Within MACE-MPA-0 (machine-learned potential), neutral v_Co (next to 11 Co and 1 Ti) in tetragonal Co₈Ti in I4/mmm (titanium-rich, 27 atoms/cell) is found to have a formation enthalpy of 1.65 eV.